First-principles data

r²SCAN gives Ca3AuGe3 [Pmmn] a bulk modulus of 56 GPa.

r²SCAN+rVV10 predicts that trigonal InSnS$_{3}$ [P-31m] has a bulk modulus of 32 GPa.